Simulation summary

Formula & Symmetry & Functional & Result \\
\hline
CsMoH2Br8 & P-1 & r²SCAN+U+rVV10 & electron mass (at 11° from [1−10]) 0.96 m_e; electron mass (at 12° from [110]) 1.2 m_e; electron mass (normal to the ab plane) 6.7 m_e \\
V-Pd-Zn compound VPd8Zn2 & C2/m & r2SCAN & largest spin moment within a sphere 1.70 μB \\
Bi2ZnPdO6 (bismuth zinc palladium oxide) & R3 & r2SCAN & volume 12.7 Å³/atom \\
C8H3F2MnO5 & P21/c & r²SCAN+rVV10 & mean Bader basin volume (Mn) 8.0 Å³; mean Bader basin volume (H) 6.5 Å³; mean Bader basin volume (C) 9.6 Å³; mean Bader basin volume (O) 19.2 Å³; mean Bader basin volume (F) 14.4 Å³ \\
Hf3NbMn4 & Pmmm & r2SCAN & states at the Fermi level 0.83 per eV per atom \\
Li2CeS3 & C2/m & r2SCAN & volume 20.3 Å³/atom \\
Ga-Sn-Bi compound GaSn2Bi & R3m & r²SCAN+rVV10 & mean Bader basin volume (Ga) 20.7 Å³; mean Bader basin volume (Sn) 27.7 Å³; mean Bader basin volume (Bi) 33.7 Å³ \\
C10H8N6O4Tl2 & P21/c & r²SCAN+rVV10 & bulk over shear modulus 3.25; longitudinal sound speed 3.03 km/s; transverse sound speed 1.42 km/s; mean sound speed 1.59 km/s; Debye temperature 213 K; minimum lattice thermal conductivity 0.66 W/(m K) \\
Hg2As3Br & C2/c & r²SCAN+rVV10 & band centre from the valence band top (filled shells, Br 4p) -1.90 eV \\
Zr-Fe-Al compound Zr3Fe8Al & R3m & r2SCAN & log moment slope with log volume 1.16; hydrostatic bulk modulus 140 GPa \\
Mg-Pd-Ag compound Mg3Pd5Ag & P63/mcm & r2SCAN & permittivity at 633 nm (ε1) -6.3; permittivity at 633 nm (ε2) 13 \\
CaBi2RuO8 (calcium bismuth ruthenium oxide) & P2/m & r2SCAN & largest spin moment within a sphere 1.34 μB \\